formula  space group  method  result
tetragonal TaN  #109  PBEsol, harmonic  lowest non-acoustic phonon frequency at Γ using the PBEsol functional (negative values denote imaginary modes) 168 cm-1; GGA-PBEsol frequency of the top Gamma-point phonon excluding the LO shift 599 cm-1; PBEsol-calculated frequency of the lowest-lying cell-doubling phonon (negative for an unstable mode) 114 cm-1; PBEsol minimum phonon frequency ω_min (negative if imaginary, otherwise set to 0) 0 cm-1; PBEsol highest phonon frequency ω_max 616 cm-1; mean vibrational frequency calculated with the PBEsol functional 378 cm-1
Pb2GaNbO6  R3m  DFT-r2SCAN  hole effective mass in the heaviest direction 0.94 m0; separation ΔE between the top valence band and the next lower band at the hole band edge 0.00 eV; closest approach in energy of the next band to the lowest conduction band in the vicinity of the CBM 0.00 eV; smallest energy separation to the next band among states near the valence band maximum 0.00 eV; energy separation between the CBM and the opposite-spin conduction band edge 0.00 eV; depth of the highest opposite-spin valence state below the valence band maximum 0.00 eV